AgLi3I4 (#38) | r2SCAN+SOC | hole mass (harmonic mean over directions): 0.733 m_e
Ga4P3F3 (#8) | DFT-r2SCAN (remark: doubtful: the cells may differ in a second way, such as a distortion that only some of them made, so their differences needn't come from the stated change) | hole mass (harmonic mean over directions): 0.322 m_e
BeCN2 (I-42d), +0.75% biaxial strain in the (001) plane | DFT-PBEsol | hole mass (harmonic mean over directions): 1.695 m_e | energy relative to the unstrained cell: 0.266 meV/atom | mean in-plane stress, positive in tension: 0.835 GPa
FrLi3S2 (P-3m1) | DFT-PBEsol | hole mass (harmonic mean over directions): 2.424 m_e | shear modulus (Hill average): 4.14 GPa | Young's modulus (Hill average): 10.68 GPa | elastic constant C11: 16.13 GPa | elastic constant C12: 7.98 GPa